Calculated properties

Calculations on NaCl(100) (Fm-3m) deposited on AgGaSe2(110) (I-42d) with r²SCAN+rVV10 with HSE06 band edges yield a valence offset (film less substrate) of -2.29 eV and a conduction offset (film less substrate) of 3.01 eV.
Calculations on BaTe(100) (Fm-3m) deposited on BaSe3(001) (P-42_1m) with r²SCAN+rVV10 with HSE06 band edges yield a valence offset (film less substrate) of 1.39 eV and a conduction offset (film less substrate) of 1.57 eV.